hybrid DFT (HSE06) predicts that the monoclinic Pt₃Si (010) surface (7.8 Å film) has a WF of 5.10 eV.
DFT (PBEsol) gives the Mo₂Ti (112̄0) surface (P3̄m1, no. 164) (8.8 Å film) a near-Fermi-level density of states (DOS, window half-width ≈ 0.2 eV) of 1.091 states/eV per atom.
PET-MAD-S 1.6 (machine-learned potential) predicts that MgN₃Zr₂ (Pnma, no. 62) has an incompressibility of 217 GPa.
MS1 predicts that the neutral O vacancy (4-fold site) in KO₃Tc (P2₁/m, no. 11) (30-atom cell, from the pure elements) (remark: doubtful: it includes the strain energy of another functional's geometry) has an E_f of 3.23 eV.
DFT (LDA) gives AlIn₄Mg₅ (P4/mmm, no. 123) (remark: doubtful: it includes the strain energy of another functional's geometry) a formation enthalpy of -0.07 eV/atom.
r²SCAN+D3(BJ) gives an As-on-Se substitution (site 1 of 2) in In₄S₃Se₂Te (Cm, no. 8) (1 in 6) a near-Fermi-level density of states (DOS, window half-width ≈ 0.4 eV) of 0.256 states/eV per atom.
vdW-DF-C09 predicts that Au₈BiCu₄ (C2/m, no. 12) has a near-Fermi-level density of states (DOS, window half-width ≈ 0.4 eV) of 0.357 states/eV per atom.
r²SCAN+D3(BJ)-ATM+SOC gives an ultrathin sheet of ISY (Pmmn, no. 59) (1 layer) a VBM depth below vacuum of 6.80 eV.
DFT (r2SCAN) predicts that AgHgLiS₃SnTe (P1, no. 1) has a cell volume per atom of 25.9 Å3/atom.
DFT (PBEsol) predicts that Ti2RuRh (Fm-3m) has a cell volume per atom of 14.3 Å3/atom.
OFR2 gives a Rh-on-Sn substitution in 4H-tin disulfide (1 in 8) (remark: doubtful: it includes the strain energy of another functional's geometry) an energy of substitution of 0.37 eV.
PET-OMat-S+D3(BJ) (machine-learned potential) predicts that the AsCdCs₂H (100) surface (P2₁/m, no. 11) (7.2 Å film) has a surface energy per unit area of 0.15 J/m².
DFT (r2SCAN) predicts that the Ag₄Au₄Pd (100) surface (I4/mmm, no. 139) (8.6 Å film) has a mean distance to the closest neighbouring atom of 2.822 Å, a slab thickness between the outermost nuclei of 7.241 Å and a shortest interatomic distance d_min of 2.798 Å.
HISS predicts that the La₂PPd₆ (0001) surface (R3̄m, no. 166) (5.7 Å film) has a near-Fermi-level density of states (DOS, window half-width ≈ 0.2 eV) of 0.612 states/eV per atom.
hybrid DFT (HSE06) predicts that the InMgPt (100) surface (I4mm, no. 107) (5.2 Å film) has a theoretical bandgap energy of 0.00 eV.
DFT (LDA) gives a Pd-on-Ir substitution (site 1 of 3) in AgCuIr₃Ru₅ (P3m1, no. 156) (11.1% Pd) a near-Fermi-level density of states (DOS, window half-width ≈ 0.4 eV) of 1.054 states/eV per atom, a spin polarization near E_F of 0.25 % and a largest atomic spin magnetic moment of 0.224 μB.
r²SCAN+SOC gives the GeNTi₂ (112̄0) surface (R3̄m, no. 166) (4.5 Å film) a WF of 3.22 eV.
DFT (r2SCAN) predicts that an Al-on-Hg substitution (site 2 of 2) in HgSe₄Zn₃ (Cm, no. 8) (16.7% Al) has a cell parameter a of 13.57 Å, a b-axis length of 4.076 Å, a length of lattice vector c of 14.22 Å, an average bond length at the dopant site (4 nearest neighbors) of 2.408 Å and a volume change per atom of -0.236 %.
HSE06+D3 predicts that Se substituting for S (site 3 of 3) in Zr2SnS6 (P-3m1) (1 in 24) has a cell parameter a of 3.661 Å, a length of lattice vector c of 18.14 Å, an average bond length at the dopant site (3 nearest neighbors) of 2.680 Å and a volume change per atom of 0.543 %.
MACE-MPA-0 (machine-learned potential) predicts that Ce₂CuO₄ (I4/mmm, no. 139) has a cell volume per atom of 13.4 Å3/atom.
DFT (PBEsol) predicts that Ta₄W₅ (I4/mmm, no. 139) has a cell volume per atom of 16.4 Å3/atom.
vdW-DF gives Al₃Ge₂NiY₃ (P6̄2m, no. 189) (remark: doubtful: it includes the strain energy of another functional's geometry) a formation enthalpy of -0.74 eV/atom.
DFT (PBEsol) gives a neutral Al antisite on the Cu site in AgAl₄Cu (P3m1, no. 156) (24-atom cell) a near-Fermi-level density of states (DOS, window half-width ≈ 0.4 eV) of 0.304 states/eV per atom.
HISS predicts that the F₄NaV (001) surface (P2₁/c, no. 14) (7.3 Å film) (remark: doubtful: it includes the strain energy of another functional's geometry) has a surface energy per unit area of 0.54 J/m².
DFT (r2SCAN) predicts that the C₃Nb₃Zr (112̄0) surface (R3m, no. 160) (7.9 Å film) has a near-Fermi-level density of states (DOS, window half-width ≈ 0.2 eV) of 0.642 states/eV per atom.
MACE-MPA-0 (machine-learned potential) gives Li3MgW2Pd18 (I4mm) a formation enthalpy of -0.26 eV/atom.
TM predicts that the Ca₃In₂Mg₃ (101̄0) surface (P6̄2m, no. 189) (13.9 Å film) (remark: doubtful: it includes the strain energy of another functional's geometry) has a surface energy per unit area of 0.96 J/m².
MS-B86bl predicts that Hf substituting for Nb (12-fold site) in Nb5Se4 (I4/m) (1 in 15) (remark: doubtful: it includes the strain energy of another functional's geometry) has an energy of substitution of -0.16 eV.
DFT (r2SCAN) predicts that a neutral Hf vacancy (3-fold site) in Hf3C2Sb (P63/mmc) (48-atom cell, from the pure elements) has an E_f of 3.85 eV.
MACE-MPA-0 (machine-learned potential) predicts that the I₆Rb₂Ru (111) surface (Fm3̄m, no. 225) (19.1 Å film) has a surface energy per unit area of 0.04 J/m².
DFT (PBEsol) gives Co₄Nb₅PtRu₂ (Imm2, no. 44) a cell volume per atom of 14.1 Å3/atom.
hybrid DFT (HSE06) predicts that Nb₈Ta₃ (C2/m, no. 12) has a near-Fermi-level density of states (DOS, window half-width ≈ 0.4 eV) of 1.163 states/eV per atom.